{"compound": "Mg2CoSn", "space_group": "P63/mmc", "method": "SevenNet-l3i5 (machine-learned potential)", "formation energy [eV per atom]": -0.11}
{"compound": "Li4Pb2S5O", "space_group": "Cm", "method": "mBJ", "hole effective mass (harmonic mean over directions) [m0]": 1.581}
{"compound": "MnB2GeO6", "space_group": "R-3", "system": "no spin", "method": "GGA-PBEsol", "calculated VBM–CBM gap [eV]": 0.00}
{"compound": "Zr3N", "space_group": "P6322", "system": "on the lattice of Zr3O", "method": "SevenNet-0 (machine-learned potential)", "K0 [GPa]": 141}
{"compound": "Ga2Al3NP4", "space_group": "R3m", "method": "GGA-PBEsol", "volume [Å^3/atom]": 18.2}
{"compound": "Na2SnBr4", "space_group": "Cmmm", "method": "LDA", "electron band mass [m0]": 0.47}
{"compound": "zeta′-Au5Sn", "system": "+4.5% shear strain between [0001] and [1-100]", "method": "r²SCAN", "R(589 nm) [%]": 72.40, "real part of the complex refractive index at 589 nm": 1.704, "extinction coefficient k at 589 nm": 4.169, "extinction coefficient k at 193 nm": 1.682}
{"compound": "MoCu3Te4", "space_group": "P-43m", "method": "GGA-PBEsol", "DOS within ~0.2 eV of EF [states/eV per atom]": 0.767}
{"compound": "InCuS", "space_group": "R-3m", "method": "GGA-PBEsol", "volume [Å^3/atom]": 21.7}
{"compound": "Co5Fe", "space_group": "Cmmm", "method": "r²SCAN", "DOS within ~0.2 eV of EF [states/eV per atom]": 0.612, "spin polarisation of the electronic states near the Fermi level [%]": -55.75, "maximum spin magnetic moment on a single atom [μB]": 2.957}
{"compound": "BaHOI", "space_group": "P63mc", "method": "MS-B86bl", "volume [Å^3/atom]": 27.8}
{"compound": "Mo2IrPt5", "space_group": "Amm2", "system": "+2% biaxial strain in the (001) plane, other dimensions held", "method": "GGA-PBEsol", "DOS within ~0.2 eV of EF [states/eV per atom]": 0.830, "ΔE vs. the undeformed cell [meV per atom]": 24.01, "⟨σ∥⟩ (tension positive) [GPa]": 12.43}
{"compound": "NaGaTe2", "space_group": "Cccm", "method": "WC", "remark": "doubtful", "hole effective mass (harmonic mean over directions) [m0]": 0.851}
{"compound": "Ti3Pd2PtGe2Si", "space_group": "Amm2", "system": "+1% uniaxial strain along [001]", "method": "r²SCAN", "distance from palladium to the furthest atom in its first coordination sphere [angstrom]": 2.494, "strain averaged over the two transverse directions [%]": -0.346}
{"compound": "SrMoFeP2", "space_group": "I-4m2", "method": "GGA-PBEsol", "formation energy [eV per atom]": -0.73}
{"compound": "HfZrTi2Ni4Si4", "space_group": "Cm", "method": "r²SCAN", "DOS within ~0.4 eV of EF [states/eV per atom]": 0.594}
{"compound": "HfFeAuSi2", "space_group": "I-4m2", "method": "GGA-PBEsol", "calculated density [g cm⁻³]": 11.01, "mean nearest-neighbour distance [angstrom]": 2.436, "cell parameter a [angstrom]": 3.781, "unit-cell edge length c [angstrom]": 10.28, "Au-site bond length averaged over the 4 nearest neighbours [angstrom]": 2.377}
{"compound": "bismuth indate", "space_group": "Pnma", "method": "HSE", "calculated VBM–CBM gap [eV]": 3.69}
{"compound": "BeZn5S5Se", "space_group": "P3m1", "method": "PET-OMAD-S (machine-learned potential)", "min. optical phonon freq. at Γ (imag. as negative) [1/cm]": 39.74}
{"compound": "Ti2Ni2SiGe", "space_group": "P21/m", "system": "at 12 GPa", "method": "r²SCAN", "calculated VBM–CBM gap [eV]": 0.00}
{"compound": "chromium monoxide", "space_group": "P42/mmc", "system": "on the lattice of CuO", "method": "MS0", "net magnetic moment μ [μB/atom]": 1.61}
{"compound": "Y2TiMoCSi2", "space_group": "Cm", "system": "Cm order with 33% unlike pairs", "method": "HSE", "remark": "doubtful: it includes the strain energy of another functional's geometry", "energy relative to the Cm ordering with 100% unlike pairs [meV per atom]": -0.902}
{"compound": "Y3AlO6", "space_group": "R3", "system": "at 9 GPa", "method": "r²SCAN", "volume [Å^3/atom]": 11.9}
{"compound": "In2LaPt", "space_group": "Cmcm", "method": "GGA-PBEsol", "DOS within ~0.2 eV of EF [states/eV per atom]": 0.658, "G_VRH [GPa]": 32.56, "E_VRH [GPa]": 87.21, "Poisson's ratio from the Hill-averaged bulk and shear moduli": 0.339, "isotropic aggregate VP [km s⁻¹]": 3.626, "transverse wave speed cT in a polycrystalline solid [km s⁻¹]": 1.789}
{"compound": "Sc5Ge3", "space_group": "P63/mcm", "system": "+2.4% uniaxial strain along [1-100], other dimensions held", "method": "r2SCAN+rVV10", "calculated VBM–CBM gap [eV]": 0.00}
{"compound": "WMo2Te6", "space_group": "C2/m", "system": "-1.2% biaxial strain in the (001) plane", "method": "rVV10", "remark": "doubtful: the average over energy may be far from the value at the Fermi level itself, and can even change the other way", "DOS within ~0.2 eV of EF [states/eV per atom]": 0.589}
{"compound": "Sc4Ru3Pd", "space_group": "I4/mmm", "method": "HSE", "remark": "doubtful: it includes the strain energy of another functional's geometry", "E − E(P4/mmm ordering) [meV per atom]": -2.617}
{"compound": "AgAlSiSe4", "space_group": "I-4", "method": "GGA-PBEsol", "electron band mass [m0]": 0.20}
{"compound": "Ag3InP2O8", "space_group": "C2/m", "system": "+3% biaxial strain in the (001) plane, other dimensions held", "method": "DSH", "calculated direct gap Eg,dir [eV]": 4.579}
{"compound": "GdPdSn", "space_group": "P-62m", "method": "r²SCAN", "net magnetic moment μ [μB/atom]": 2.41}
{"compound": "Na2ZnBr4", "space_group": "Cmmm", "method": "r²SCAN", "formation energy [eV per atom]": -1.54}
{"compound": "Rb2K2MgP2", "space_group": "R-3m", "system": "on the lattice of Rb2K2CdP2", "method": "GGA-PBEsol", "G_VRH [GPa]": 7.30, "E_VRH [GPa]": 19.09, "c11 [GPa]": 28.70, "c12 [GPa]": 12.12, "c13 [GPa]": 7.17}